First-principles data

| Formula | Space group | Case | Functional | Remark | Isotropic ⁵⁵Mn hyperfine coupling a [MHz] | Axial ⁵⁵Mn hyperfine coupling b (A∥ = a + 2b) [MHz] |
|---|---|---|---|---|---|---|
| alpha-Al2O3 | - | manganese substituting for aluminum, charge 0, spin 2, about C1 symmetry, nucleus: Mn with 6 O at 1.88 to 2.08 Å, part of the defect and with the most spin | DFT-HSE06 | transition-metal guests' couplings missed their lab check; the orbital term is left out, and may be large | -144 | -34.4 |
| MgO | Fm-3m | manganese substituting for magnesium, charge +1, spin 2, about D4h symmetry, nucleus: Mn with 6 O at 1.98 to 2.17 Å, part of the defect and with the most spin | DD-PBE0 on HSE06 geometries | transition-metal guests' couplings missed their lab check; the orbital term is left out, and may be large | -133 | 32.4 |
| diamond cubic Si | Fd-3m | Au on Si's site next to interstitial Mn, charge 0, spin 2, about Cs symmetry, nucleus: Mn with 9 Si at 2.50 to 2.77 Å and 1 Au at 2.54 Å, part of the defect and with the most spin | DFT-HSE06 | transition-metal guests' couplings missed their lab check; sensitive to the k-mesh; rough, as it's sensitive to the k-mesh; the orbital term is left out, and may be large | -58.3 | 2.33 |
| wurtzite GaN | - | pair made of a nitrogen monovacancy and manganese substituting for gallium, charge +3, spin 2, about Cs symmetry, nucleus: Mn with 3 N at 1.88 to 1.91 Å, part of the defect and with the most spin | PBEsol on HSE06 geometries | transition-metal guests' couplings missed their lab check; the orbital term is left out, and may be large | 91.9 | 18.5 |